First-principles data

We ran DFT (r2SCAN) on a Ga atom (with a share of the trapped electrons; neighbours O at 1.84, 1.86 and 1.92 Å; nearest metal In at 2.63 Å; 1.71 Å from the defect) at an O vacancy holding one H (charge -1; as H on metal; the missing O was bonded to 2 In, 1 Ga and 1 Zn; nearest metals Zn at 1.7 Å, Ga at 1.7 Å, In at 2.0 Å, In at 2.3 Å and Zn at 3.2 Å) in a-InGaZnO4 obtained at a quenching rate of 3 K ps⁻¹ (remark: such values missed their lab check; a learned potential made the glass; it may ionize in a larger cell; metals trap two of the electrons, and in HSE06 such forms are almost never as stable as charge +1) and found that its quadrupole interaction constant C_Q of the ⁷¹Ga nucleus is 13.6 MHz and its ηQ is 0.43.
When a Ga atom (with a share of the trapped electrons; neighbours O at 1.86, 1.92 and 1.96 Å; nearest metal Ga at 2.49 Å; 1.59 Å from the defect) at an O vacancy (charge 0; the missing O was bonded to 3 Ga; nearest metals Ga at 1.6 Å, Ga at 1.6 Å, Ga at 1.9 Å, Ga at 3.4 Å and Ga at 3.5 Å) in Ga2O3 in the amorphous state is calculated with LAK on r2SCAN geometries (remark: such values missed their lab check; a learned potential made the glass), the quadrupole interaction constant C_Q of the ⁷¹Ga nucleus is -21.4 MHz and the ηQ is 0.58.
We ran DFT (r2SCAN) on a Ga atom (bonded to 4 O; 3.48 Å from the defect) at interstitial H (charge -1; as H on metal; nearest metals In at 1.8 Å, Zn at 2.0 Å, In at 2.8 Å, Ga at 2.9 Å and Zn at 3.2 Å) in amorphous In-Ga-Zn oxide (In:Ga:Zn = 1:3:2) (remark: such values missed their lab check; a learned potential made the glass; usually not the lowest form at this charge) and found that its quadrupole interaction constant C_Q of the ⁷¹Ga nucleus is -10.4 MHz and its ηQ is 0.71.
When a Ga atom (bonded to 5 O; 3.93 Å from the defect) at interstitial H (charge +1; as a hydroxyl; nearest metals In at 2.5 Å, Ga at 2.5 Å, In at 2.6 Å, Ga at 3.0 Å and Ga at 3.0 Å) in amorphous oxide with a metal composition of In:Ga:Zn = 1:2:1 is calculated with HSE06 on r2SCAN geometries (remark: such values missed their lab check; a learned potential made the glass; includes a lasting rearrangement of the glass), the quadrupole interaction constant C_Q of the ⁷¹Ga nucleus is 10.2 MHz.